Simulation summary

Calculations on AlIrPa (space group P6̄2m, #189) with r2SCAN yield a Pa 6d contribution to N(E_F) in states per eV per Pa atom of 0.38, a Pa 5f contribution to N(E_F) in states per eV per Pa atom of 0.78, an Ir 5d contribution to N(E_F) in states per eV per Ir atom of 0.11 and an Al 3p contribution to N(E_F) in states per eV per Al atom of 0.12.
With r2SCAN, we obtain for Ni₃Te₂ (space group P2₁/m, #11) a Ni 3d contribution to N(E_F) in states per eV per Ni atom of 0.85, a Te 5s contribution to N(E_F) in states per eV per Te atom of 0.023 and a Te 5p contribution to N(E_F) in states per eV per Te atom of 0.46.